Calculated properties

- a-InGaZnO4 (low density, 4.75 g/cc), O atom (bonded to 2 In, 1 Ga and 1 Zn at 1.91 to 2.27 Å), defect-free, quenched sample 4: LAK on r2SCAN geometries (remark: such values missed their lab check; a learned potential made the glass) ¹⁷O quadrupolar coupling constant C_Q 1.73 MHz